1. InAlTi6O2 (#38): r2SCAN meta-GGA average volume per atom 14.3 Å³ per atom
2. OsCsNO3 (#62), (010) surface plane, 3.6 Å thick film: DFT (PBEsol) CBM depth below vacuum 3.55 eV
3. AlB2-type niobium diboride: GAM DOS near EF (about ±0.4 eV) 0.302 states/eV per atom
4. CdSrRaSb2 (#36): HSE06 hybrid DFT computed Eg^dir 1.006 eV
5. RhLiNa2H6 (#225), neutral lithium-site vacancy, pure-element reservoirs, 40-atom supercell: MACE-MPA-0 (machine-learned potential) formation energy 1.19 eV
6. rubidium pentafluoroantimonate(III) (#63), (001) surface plane, 16.9 Å thick film: r2SCAN+D4 (remark: doubtful: it includes the strain energy of another functional's geometry) surface energy 0.33 J m⁻²
7. Pd2PtMg (#123), lithium-on-palladium substitution, on 1 of 16 sublattice sites: HSE06 hybrid DFT energy of substitution -0.45 eV
8. RhZrHf4 (#123): LDA (VWN) DOS near EF (about ±0.4 eV) 1.103 states/eV per atom